Calculated properties

[CCSD(T)//ωB97X-D3(BJ)] gaseous BMe2(tBu), name: (tert-butyl)dimethylborane: first vertical ionization energy = 9.85 eV, adiabatic ionization energy = 8.85 eV
[r²SCAN] wurtzite CdSe (P6₃mc) in which Br replaces 6.25% of the Se atoms, a dopant density of 1.1×10²¹ cm⁻³, host at its undoped r2SCAN+rVV10 lattice constants, with regularly spaced neutral dopants (remark: the same calculation in HSE06 missed its lab check): change in the electron optical mass on including SOC (rigid bands of the undoped host filled with as many electrons) = 0.0 %
[r2SCAN ΔSCF on r2SCAN+rVV10 geometries] pristine monoclinic ZrO2(-111), S atom (in F3S; bonded to 3 F, and to O of the surface) of reacted SF4 (split into F3S (on O and Zr) and F (on Zr)), adsorption density 0.75 nm⁻² (remark: its lab check passed, but had no case like this; other products may be lower; less sure, as electrons probably drifted into a level that the hole pulls down): EB(S 2p3/2) (adsorbate-free surface E_vac = 0, calibrated to one experimental line) = 174.45 eV
[RPBE//rev-vdW-DF2] CH2OH adsorbed on Ru(10-15) precovered with 1.2 chd per nm², 1.69 nm² cell, chd: 1,3-cyclohexadiene (remark: the same calculation in rev-vdW-DF2 missed its lab check on clean surfaces; the clean surface's cell may differ in width): adsorption energy relative to that on the clean surface (positive = destabilized) = 0.33 eV
[HSE06 on r2SCAN geometries] carbon (C) [Fd-3m], Na on an interstitial site at the Shockley partial with a 30° angle between Burgers vector and dislocation line, Burgers vector 1/6⟨112⟩, line along ⟨110⟩, glide plane (111), core structure: glide set, with its core atoms paired along the line, one defect per 10.1 Å of line (remark: not checked against measurements): lowest-formation-energy charge state in the dislocation core, EF at midgap = 1 e, stable q (bulk site, EF − EV = Eg/2) = 1 e, +1/0 charge-state transition energy at the dislocation core, referenced to the bulk valence band edge = 3.46 eV, 0/-1 charge-state transition energy at the dislocation core, referenced to the bulk valence band edge = 4.17 eV, charge transition level ε(+1/0) in the bulk, relative to the VBM = 3.85 eV, charge transition level ε(0/-1) in the bulk, relative to the VBM = 4.44 eV
[PBEsol on r2SCAN geometries] zinc sulfide (ZnS) [F-43m], He interstitial at the (111) intrinsic stacking fault, net charge 0 e (remark: not checked against measurements): segregation energy at the lowest-energy site in the fault (negative = bound) = -0.177 eV
[r²SCAN] a-In-Ga-O (cation ratio In:Ga = 1:1), O atom (bonded to 2 In and 1 Ga; 2.61 Å from the defect) at an O vacancy with one H 2.4 Å away (charge -1; as H on metal; the missing O was bonded to 1 In and 2 Ga; the metals nearest to the vacant site are Ga at 1.3 Å, In at 1.9 Å, Ga at 2.2 Å, Ga at 3.6 Å and In at 3.6 Å) (remark: not checked against measurements; a learned potential made the glass; metals trap two of the electrons, and in HSE06 such forms are almost never as stable as charge +1; without the cell's charged background, about 0.2 eV higher per unit of positive charge; with the core hole its sign may differ): O 1s BE shift (initial state only) vs. mean O BE of the defect-free film = 0.04 eV, O 1s binding energy shift in the initial-state approximation, relative to the same atom without the defect = -0.03 eV
[PBE0-D3(BJ) on r2SCAN+rVV10 geometries] amorphous-phase InGaZnO4, reaction Zn-O + H2 → Zn-H + H-O of one molecule with one Zn-O bond, site: one bond selected for low TS energy, length: 2.05 Å, attacked Zn neighbours: 4 O, leaving O neighbours: 2 Ga + 2 Zn, angles to the bond at O: 99°, 113°, 126° (remark: barely checked against measurements; a learned potential made the glass; other bonds change too; probably about 0.2 eV too low, to judge by coupled cluster on molecules; the search is unsure in glasses with a metal; reducing the cations instead may be far more favourable): TS energy (relative to the isolated molecule and bare glass) = 0.90 eV, activation barrier ΔE‡ referenced to the molecule's most stable precursor state at the bond = 1.02 eV
[PBEsol on r2SCAN geometries] Nb-for-Ti substitution in amorphous TiB2, site-averaged (remark: not checked against measurements; a learned potential made the glass): substitutional energy with respect to bulk niobium and bulk titanium = 0.53 eV
[r²SCAN] Pca2₁ Hf0.5Zr0.5O2 with 6.25% Ca on cation sites, compensated by vacancies on 3.12% of O sites, coherent with the (001) plane of the polar phase at +2% biaxial strain, in its own most stable orientation, one SQS supercell (Hf15Zr15Ca2O62) (remark: not checked against measurements): calculated energy band gap (counting any defect levels) = 4.04 eV
[r2SCAN on r2SCAN+rVV10 geometries] fluorinated wurtzite ZnO(10-10) with 11.9 F per nm², N atom (bonded to 2 C and Si, and to Zn of the surface) of intact adsorbed SiMe2(NMe2)2, adsorption density 0.75 nm⁻² (remark: the surface is metastable, as it has a lower form; a bond of the surface opens): ground-state QTAIM charge of N = -1.49 e, Bader charge on N in the core-hole state, including the charge of the hole = -1.31 e, change in adsorbate Bader electron population from the ground state to the core-hole state (overestimates electron transfer) = 0.14
[RPBE//r2SCAN+rVV10] (10-10) surface of AlN, otherwise clean, reaction OH* + H* → O* + H2(g) (elimination from an adsorbed fragment; the group's H leaves with the other site's H, and its O atom bonds to that site) at two bonded surface atoms (Al-OH and N-H), A_cell = 1.23 nm² (remark: not checked against measurements): reaction energy ΔE with the products at infinite separation = 4.17 eV, E_adsorbed products − E_reactants, before desorption = 4.10 eV, ΔE for desorption of the volatile product = 0.07 eV
[LC-ωPBE-D3(BJ)/SMD//B3LYP-D4] aqueous Si-O scission with HF2⁻ as the etching species (Si(GeH3)3-OH cluster for SiGe), 3 added explicit waters, c(etchant) = 1 mol/L, along the associative path (remark: this method missed its lab check): Gibbs energy change ΔG for forming the prereaction complex from the separated reactants at 25 °C = 23.0 kJ/mol, G_rel of the 1st TS (Si–F formation with 2-fold H transfer, 25 °C, separated reactants as reference) = 52.4 kJ/mol, relative Gibbs energy of the intermediate adduct (25 °C, separated reactants taken as zero) = 45.4 kJ/mol, G(product complex) − G(separated reactants) at 25 °C = 13.1 kJ/mol
[PBEsol on HSE06 geometries] monoclinic hafnium oxide [P21/c], vanadium incorporated on the hafnium sublattice, charge -2, spin 3/2, about C1 symmetry, nucleus: V with 6 O at 2.04 to 2.29 Å, part of the defect and with the most spin: Voronoi spin population of the atom = 2.532 electrons
[HSE06] a Ge dangling bond (backed by three Ge) near the interface of GeO2 on Ge(001), 0.9 Å into the Ge from interface 1, total charge 0, reaction: among the atoms of Ge• + NH3, a step that breaks Ge-Ge and N-H and forms Ge-H and Ge-N (remark: one path at one site in one model; an end point may not be fully relaxed; may include a change elsewhere in the stack; not checked against measurements): initial-state energy on the reaction path, measured from the bare neutral dangling bond and isolated NH3 = -0.22 eV
[r²SCAN] amorphous 1:3:6 indium-gallium-zinc oxide, O atom (bonded to 1 In and 3 Zn at 1.92 to 2.11 Å), non-defective cell, melt-quench realization 5 (remark: such values missed their lab check; a learned potential made the glass): ¹⁷O QCC (C_Q) = -2.88 MHz, EFG tensor asymmetry = 0.51
[HSE06] hexagonal gallium nitride, scandium–beryllium complex (Sc_Ga–Be_Ga), M_tot = 1 μ_B at q = 0, M_tot = 0 μ_B at q = -1: transition level ε(-/0) measured from the VBM = 0.47 eV, transition level ε(-/0) measured down from the CBM = 2.74 eV
[HSE06] 4H-SiC [P63mc], S on C's site next to interstitial F, in its lowest form at each charge (remark: a charge isn't stable at this strain; not checked against measurements): ΔE_form (-2% biaxial strain, (001) plane, q = -1, EF at VBM) = 861 meV
[harmonic transition-state theory on r2SCAN+rVV10//rev-vdW-DF2] the reaction Co(CO)3(NO)* → Co(CO)3* + NO* on Si-terminated CoSi2(111) precovered with 2.7 N(CH3)2 per nm², 1.12 nm² cell (remark: the same calculation in rev-vdW-DF2 missed its lab check on clean surfaces' barriers; any barrier to entering the layer is left out; DFT didn't follow the whole path; may be too fast, as any rise to the separated fragments isn't counted): log10 of the probability of reaction per impinging gas molecule at 300 °C, provided the layer does not block it = -1.7
[PBEsol with a finer k-mesh on r2SCAN+rVV10 geometries] short-circuited TiC(001)/PbZr0.5Ti0.5O3(001)/TiC(001) heterostructure with PbZr0.5Ti0.5O3 in the tetragonal P4mm phase, 17 cation planes thick, ending in PbO, ordered alloy, rock-salt TiC strained to fit the film, abrupt single-domain model (remark: the same calculation in r2SCAN+rVV10 missed its lab check; the electrode is strained by up to 7.7%; a band edge is near the Fermi level in r2SCAN+rVV10, so carriers may spill into the film; includes any change in the interface's bonding): change in electron barrier height on polarisation reversal (pointing away from the electrode minus towards it) = 1.32 eV
[binary-encounter-Bethe (BEB) theory on G0W0 levels//ωB97X-D3(BJ)] gaseous SiF3(dmae), name: (2-dimethylaminoethoxy)trifluorosilane (remark: not checked against measurements): total ionization cross section at an incident electron energy of 12 eV = 0.115 Å², total ionization cross section at an incident electron energy of 15 eV = 0.960 Å², total ionization cross section at an incident electron energy of 20 eV = 4.46 Å², total ionization cross section at an incident electron energy of 30 eV = 10.9 Å², total ionization cross section at an incident electron energy of 50 eV = 17.3 Å², total ionization cross section at an incident electron energy of 70 eV = 19.4 Å²
[r²SCAN] a-In-Zn-O (cation ratio In:Zn = 2:1), O atom (bonded to 3 In; 2.65 Å from the defect) at interstitial H (charge -1; as a hydroxyl; nearest metals In at 2.6 Å, In at 2.8 Å, In at 2.8 Å, In at 2.8 Å and In at 3.2 Å) (remark: such values missed their lab check; a learned potential made the glass; it may ionize in a larger cell; metals trap two of the electrons, and in HSE06 such forms are almost never as stable as charge +1; includes a lasting rearrangement of the glass): ¹⁷O QCC (C_Q) = 4.66 MHz, EFG tensor asymmetry = 0.47
[rev-vdW-DF2//r2SCAN+rVV10] EtOH adsorbed on bare Si(111), with adatoms and rest atoms (2×2), coverage 0.65 × 10¹⁴ cm⁻², molecular state (remark: the same calculation in r2SCAN+rVV10 missed its lab check): E_ads (negative for stable adsorption) = -0.55 eV
[PBEsol on rescaled r2SCAN geometries] gold (Au) [Fm-3m], freestanding 5 nm thick membrane with (111) surface orientation, made, at 300 K, for charge transport in the [10-1] direction in a slab of 21 atomic planes (remark: not checked against measurements): ballistic-limit G/W (chemical potential shift Δμ = -0.2 eV) = 56.8 G₀/nm, ballistic-limit G/W (chemical potential shift Δμ = -0.1 eV) = 57.2 G₀/nm, ballistic-limit G/W (chemical potential shift Δμ = +0.1 eV) = 58.4 G₀/nm, ballistic-limit G/W (chemical potential shift Δμ = +0.2 eV) = 58.8 G₀/nm